Computed values

Pb6S5Se in C2/m was studied in GGA-PBE, where its θ_D^el equals 222.0 K. Within r²SCAN, Sn3CaSe2S2 in P4/mmm is found to have a formation energy from the elements of -0.89 eV per atom. Within r2SCAN+D3(BJ), an isolated sheet of Sb2SeTe2 in R3m (number of layers: 2) (remark: doubtful) is found to have an electron affinity of 4.07 eV. Within GGA-PBE, a film, in (001) orientation, of MnP (manganese phosphide) (~9 Å thick, outermost P replaced by B) is found to have an electronic DOS in a window of about ±0.2 eV centered on the Fermi energy of 0.771 states/eV per atom, a DOS spin polarization near E_F of -29.87 % and a maximum atom-resolved spin moment of 2.055 Bohr magnetons. Within r²SCAN, the (100) surface plane of Ga2NiLa in Cmmm (d_slab = 4.3 Å) is found to have a work function φ of 3.43 eV. A neutral In vacancy in ordered Al0.75In0.25 in I4/mmm (36-atom supercell) was studied in GGA-PBEsol, where its mean outward displacement of first-shell atoms from the defect site equals -0.121 Å and its largest host-atom relaxation distance equals 0.215 Å. The (11-20) surface plane of MnSiSb2 in P3m1 (d_slab = 4.0 Å) was studied in vdW-DF2, where its theoretical band-gap energy equals 0.00 eV. A neutral Se vacancy (site 2 of 3) in a sheet of Bi2Sb2Se3Te3 (20-atom cell) was studied in GGA-PBEsol (remark: doubtful), where its electron affinity equals 4.62 eV.